When Bi4Hg3Sb2(001) surface in No. 12 is calculated with r2SCAN+rVV10, the γ_surf is 0.37 J/m^2.
When Rh4NiSi2(0001) surface in No. 166 is calculated with r²SCAN, the γ_surf is 1.93 J/m^2.
When a (010) slab of Ba(C6H4O2N)(NO3) in No. 2 is calculated with r2SCAN+rVV10, the γ_surf is 0.22 J/m^2.
We ran r²SCAN on CoV(110) surface in No. 221 and found that its γ_surf is 2.81 J/m^2.
When spinel Rh2ZnO4(311) surface is calculated with r2SCAN+rVV10, the γ_surf is 2.12 J/m^2.
When sulvanite NbCu3S4(311) surface in No. 215 is calculated with r2SCAN+rVV10 (remark: may be polar), the γ_surf is 0.80 J/m^2.
When SrB4S7(011) surface in No. 31 is calculated with r²SCAN (remark: may be polar), the γ_surf is 0.54 J/m^2.
We ran r²SCAN on the (100) surface of Ti3InO in Pm-3m and found that its γ_surf is 1.50 J/m^2.